Simulation summary

When chalcopyrite copper aluminium disulphide (I-42d, No. 122) is calculated with the RPA on the bulk modulus (on r2SCAN's orbitals), the B_0 (RPA) is 81 GPa. As measured, CuAlS2 (I-42d) has a bulk modulus of 94 GPa (chalcopyrite). We ran r2SCAN+rVV10 on SrMg2N2 (P-3m1, No. 164) and found that its modulus of rigidity is 79 GPa and its modulus of elasticity in tension is 189 GPa. We ran DFT (r2SCAN) on BaFe2P2 (I4/mmm, No. 139) (nonmagnetic calculation) and found that its density is 5.82 g/cc, its E_coh is 4.36 eV atom⁻¹ and its DOS at the Fermi level is 0.501 per eV per atom. When Sc2Ni3Ge5 (Cmc21) (double counting: fixed, bands: r2scan, kelvin: 600) is calculated with r2SCAN+DMFT at 600 K with a fixed double counting, paramagnetic, the DMFT spectral gap in the paramagnetic state is 0.0 eV, the DMFT mass renormalization is 1.09, the DMFT electronic specific heat coefficient per formula unit is 10.4 mJ/(mol K²), the maximum persistent local magnetic moment along one axis in the paramagnetic state (DMFT) is 0.05 μB and the largest DMFT instantaneous local moment m_inst along the spin quantisation axis is 0.99 μB. When AgAl5S8 (F-43m) is calculated with HSE06 with spin-orbit coupling, the calculated band gap is 2.4 eV. We ran r2SCAN+rVV10 on Si2N3H (silicon nitride imide) (Cmc2_1, No. 36) and found that its volume is 10 Å³ per atom. When Mg2HgZnSe4 (I-42m, No. 121) is calculated with r2SCAN+rVV10, the calculated band gap is 1.6 eV. We ran r2SCAN+U on MnF3 (manganic fluoride) (C2/c, No. 15) and found that its K_0 is 26 GPa.